With PBE0-D3(BJ), we obtain for the gas-phase reaction CH3F → CH3 + F a d$_{reactant}$(C-F), leaving ligand of 1.378 Å, a total Mayer-Wiberg bond order to the leaving ligand of 0.88, a reciprocal of the compliance constant of the bond that breaks of 531 N/m, a Σq_Bader over the atoms of the leaving ligand, reactant state of -0.67 e and a non-ZPE-corrected dissociation energy to fragments in their unrelaxed geometries of 498 kJ mol⁻¹.